Computed values

PBEsol predicts that polar orthorhombic (Pca21) HfO2 with Si on 6.25% of the cation sites and Ti on 6.25% of the cation sites (stress-free, one quasi-random Hf28Si2Ti2O64 cell, uniform polarization reversal with the polar and spacer layers swapping roles) (remark: the same calculation in r2SCAN+rVV10 missed its lab check; the polar phase is strongly distorted; real films switch at far lower fields) has an intrinsic coercive field from the maximum slope of the switching path, forward of 7.1 MV/cm and an ideal coercive field from the steepest point of the switching energy profile, backward of 6.1 MV/cm.
r²SCAN+rVV10 predicts that Si-Sn co-doped Pbcn HfO2 (6.25 cat.% Si, 6.25 cat.% Sn) (0 GPa, Hf28Si2Sn2O64 quasirandom supercell, single configuration) has a crystal volume per cation-sublattice site of 35.20 Å3.
PBEsol predicts that the band of the scissor of NH2 bonded to Hf and Si (3 modes per cell) at the reacting site before the step N-H* + N-HfCl3* → (N)2HfCl2* + HCl (earlier: HfCl4 binds at N-H and loses Cl as HCl) on β-Si3N4(0001) with 6.0 NH2 and 6.0 NH per nm² (1.5 nm² cell) (remark: such values missed their lab check in r2SCAN+rVV10) has an intensity-weighted average harmonic wavenumber of 1491 1/cm.
rev-vdW-DF2 gives a 4-atom Cu cluster on Si(100)-(2×1), with one NH2 and one H on each dimer, and every NH2 on the same side of the row (lowest form found, unreacted with the surface) (remark: the same calculation in r2SCAN+rVV10 missed its lab check; an atom lies within the surface; may include a change of the surface itself; includes the cost of raising sunken adatoms to the surface; includes a change of depth between the clusters; rests on an intact structure that is metastable against reacting with the surface) a dissociation energy for loss of one atom as an isolated adatom of 0.67 eV.
RPBE ΔSCF on r²SCAN+rVV10 geometries gives an O atom (in C10H9Co2O4; bonded to C; O-C 1.14 Å; one of 2 alike) of reacted dicobalt hexacarbonyl tert-butylacetylene (split into C10H9Co2O4 (on Ir), 2 × CO (on Ir) and H (on Ir)) on bare (111)-oriented iridium surface (θ = 0.63 nm⁻²) (remark: not checked against measurements; other products may be lower; a charge-transfer final state, so the main line may lie higher) a ΔEB(O 1s) + Φ(adsorbate-free surface), relative to gaseous Co2(CO)6(HC≡CtBu), O bonded to C of -1.73 eV.
LAK on r²SCAN geometries predicts that an O atom (bonded to 1 Ga and 2 Zn; 2.75 Å from the defect) at interstitial H (charge -1; as a hydroxyl; nearest metals Zn at 2.4 Å, Ga at 2.4 Å, Zn at 2.5 Å, Zn at 2.7 Å and Zn at 2.7 Å) in a-GaZnO (Ga:Zn = 1:5) (remark: such values missed their lab check; a learned potential made the glass; metals trap two of the electrons, and in HSE06 such forms are almost never as stable as charge +1; includes a lasting rearrangement of the glass; the sign means little, as η is near 1) has a nuclear quadrupole coupling constant C_Q of ¹⁷O of -4.93 MHz.
harmonic transition-state theory on RPBE//rev-vdW-DF2 gives the surface step SiCl2OC(CH3)(CHC(CH3)(O))* → SiClOC(CH3)(CHC(CH3)(O))* + Cl* on the Co/Si-terminated CoSi2(110) surface a log₁₀ of the forward rate constant kf (s⁻¹) at 200 °C of 9.8, a log₁₀ of the forward rate constant kf (s⁻¹) at 300 °C of 10.3, a log₁₀ of the forward rate constant kf (s⁻¹) at 400 °C of 10.7 and a log10 of the reverse reaction rate per site in s⁻¹ at unit coverages and 300 °C of 9.3.
optB86b-vdW predicts that HfSSe(S-Hf-Se)/ZrS2, halfway between AbC AcB and AbC BaC, HfSSe on top and its atoms listed from the bottom (stacking sequence read from the bottom up, capital letters denote anions, lattice-matched by strain) (remark: not checked against measurements; sensitive to the choice of valence shells) has an energy referenced to the AbC AcB stacking order of 12.46 meV per unit cell and a spacing of the atomic planes bounding the van der Waals gap of 3.094 Å.
r²SCAN gives a Zn atom (bonded to 4 O at 1.98 to 2.03 Å) in a-InZnO (In:Zn = 1:3) (quenched structure 7, no defects) (remark: such values missed their lab check; a learned potential made the glass; the sign means little, as η is near 1) a ⁶⁷Zn C_Q of 10.2 MHz and an EFG tensor asymmetry of 0.93.
r²SCAN+rVV10 gives substitutional Y on the Mo site next to Te vacancy in freestanding 2H-MoTe2 monolayer (remark: such values missed their lab check) a (-1/-2) defect level above the top of the valence band of 1.29 eV, a (-1/-2) defect level below the bottom of the conduction band of -0.12 eV and a vacuum-referenced (-1/-2) charge transition level of -3.79 eV.
HSE06 gives N replacing O, plus added F, near the interface of an amorphous HfO2 layer on amorphous In2O3 (distance from interface 1 into the amorphous In2O3: 0.6 Å) (remark: one site in one model; one charge is only metastable; the glass itself may hold the carrier; includes a wider rearrangement of the stack; its depth differs with its charge; this method missed its lab check) a (+2/+1) charge transition level above the VBM of amorphous In2O3 of 2.16 eV, a (+1/0) charge transition level above the VBM of amorphous In2O3 of 2.12 eV and a (0/-1) charge transition level above the VBM of amorphous In2O3 of 2.40 eV.
PBE0-D3(BJ)/SMD//B3LYP-D4 gives the reaction of Si(NHSiH3)3-NH2 (cluster model of silicon nitride) with HO2⁻ in water that cleaves the Si-N bond of the cluster while leaving the O-O bond of HO2⁻ intact (3 extra explicit H2O, [etchant] = 1 M, associative pathway) (remark: this method missed its lab check; the change with temperature is unreliable; ωB97M-V's Si-N barriers are far below those from measured etch rates) a log10 of the per-bond transition state theory rate in s⁻¹ at 80 °C in 1 M etchant of 5.1.